First-principles data

r2SCAN predicts that a Zn atom (bonded to 4 O at 1.94 to 1.99 Å) in non-crystalline InGaZnO4 formed by cooling at 3 kelvin per picosecond (pristine structure from quench run 1) (remark: such values missed their lab check; a learned potential made the glass) has a nuclear quadrupole coupling constant C_Q of ⁶⁷Zn of -20.1 MHz and an EFG tensor asymmetry of 0.72.